r2SCAN+U shifted to the HSE06 gap run on rhabdophane-type CePO4 finished: refractive index n (λ → ∞) = 1.60, ε∞ = 2.57, n(589 nm) = 1.62, long-wavelength birefringence = 0.037, Δn at 589 nm = 0.038, Abbe number Vd = 78; vs measured: CePO4 (monazite, P21/c): refractive index 1.795 (at 589 nm)
r2SCAN shifted to the HSE06 gap run on CdAuO2 (#2) finished: refractive index n (λ → ∞) = 2.43, ε∞ = 5.92, n(589 nm) = 2.59, long-wavelength birefringence = 0.316, Δn at 589 nm = 0.418, lowest photon energy with direct absorption coefficient α_dir ≥ 1 μm⁻¹ = 2.78 eV
r2SCAN shifted to the HSE06 gap + SOC run on Sr4Bi2O (I4mm) finished: refractive index n (λ → ∞) = 2.91, ε∞ = 8.45, n(589 nm) = 3.33, long-wavelength birefringence = 0.124, Δn at 589 nm = 0.241, lowest photon energy with direct absorption coefficient α_dir ≥ 1 μm⁻¹ = 1.14 eV
r2SCAN+rVV10 shifted to the HSE06 gap run on Ge2S3 (#62) finished: refractive index n (λ → ∞) = 3.02, ε∞ = 9.14, n(589 nm) = 3.36, long-wavelength birefringence = 0.068, Δn at 589 nm = 0.138, lowest photon energy with direct absorption coefficient α_dir ≥ 1 μm⁻¹ = 1.25 eV; vs measured: Ge2S3 (amorphous): refractive index 2.3 (glass)
r2SCAN+rVV10 shifted to the HSE06 gap run on Cs3OsN3 (#176) finished: refractive index n (λ → ∞) = 1.94, ε∞ = 3.75, n(589 nm) = 2.00, long-wavelength birefringence = 0.193, Δn at 589 nm = 0.213, Abbe number Vd = 19
r2SCAN+rVV10 shifted to the HSE06 gap run on BaAg2ZrBr8 (#2) finished: refractive index n (λ → ∞) = 2.03, ε∞ = 4.11, n(589 nm) = 2.13, long-wavelength birefringence = 0.076, Δn at 589 nm = 0.111, Abbe number Vd = 11
r2SCAN+U shifted to the HSE06 gap run on Li6Fe2O7 (#2) finished: refractive index n (λ → ∞) = 2.18, ε∞ = 4.75, n(589 nm) = 2.35, long-wavelength birefringence = 0.318, Δn at 589 nm = 0.429, lowest photon energy with direct absorption coefficient α_dir ≥ 1 μm⁻¹ = 2.79 eV
r2SCAN shifted to the HSE06 gap run on SrBi2HfO6 (#146) finished: refractive index n (λ → ∞) = 2.21, ε∞ = 4.89, n(589 nm) = 2.29, long-wavelength birefringence = 0.046, Δn at 589 nm = 0.056, Abbe number Vd = 20
r2SCAN shifted to the HSE06 gap run on K4Ca(CN2)3 (#229) finished: refractive index n (λ → ∞) = 1.78, ε∞ = 3.16, n(589 nm) = 1.82, Abbe number Vd = 27, lowest photon energy with direct absorption coefficient α_dir ≥ 1 μm⁻¹ = 5.29 eV, computed absorption onset energy minus bandgap = 0.37 eV
r2SCAN+U shifted to the HSE06 gap run on Rb2NaVF6 (#166) finished: refractive index n (λ → ∞) = 1.47, ε∞ = 2.16, n(589 nm) = 1.48, Abbe number Vd = 84, lowest photon energy with direct absorption coefficient α_dir ≥ 1 μm⁻¹ = 3.74 eV, computed absorption onset energy minus bandgap = 0.12 eV
r2SCAN shifted to the HSE06 gap run on K4PuO5 (#2) finished: refractive index n (λ → ∞) = 1.88, ε∞ = 3.54, n(589 nm) = 2.05, long-wavelength birefringence = 0.203, Δn at 589 nm = 0.520, lowest photon energy with direct absorption coefficient α_dir ≥ 1 μm⁻¹ = 2.37 eV
r2SCAN+rVV10 shifted to the HSE06 gap run on C12H8Cl2CoN4 (Fdd2) finished: refractive index n (λ → ∞) = 1.78, ε∞ = 3.17, n(589 nm) = 1.82, long-wavelength birefringence = 0.312, Δn at 589 nm = 0.342, Abbe number Vd = 26
r2SCAN+rVV10 shifted to the HSE06 gap run on KCaInCl4 (I4mm) finished: refractive index n (λ → ∞) = 1.75, ε∞ = 3.08, n(589 nm) = 1.80, long-wavelength birefringence = 0.035, Δn at 589 nm = 0.033, Abbe number Vd = 23
r2SCAN shifted to the HSE06 gap run on Zn2WMoN4 (#187) finished: refractive index n (λ → ∞) = 3.39, ε∞ = 11.5, n(589 nm) = 3.81, long-wavelength birefringence = 0.586, Δn at 589 nm = 0.895, lowest photon energy with direct absorption coefficient α_dir ≥ 1 μm⁻¹ = 2.31 eV
r2SCAN shifted to the HSE06 gap run on BaSb(PO4)2 (P-3) finished: refractive index n (λ → ∞) = 1.84, ε∞ = 3.38, n(589 nm) = 1.85, long-wavelength birefringence = 0.089, Δn at 589 nm = 0.063, lowest photon energy with direct absorption coefficient α_dir ≥ 1 μm⁻¹ = 1.42 eV
r2SCAN shifted to the HSE06 gap run on Ti2ON2 (#1) finished: refractive index n (λ → ∞) = 2.99, ε∞ = 8.95, n(589 nm) = 3.33, long-wavelength birefringence = 0.078, Δn at 589 nm = 0.135, lowest photon energy with direct absorption coefficient α_dir ≥ 1 μm⁻¹ = 2.39 eV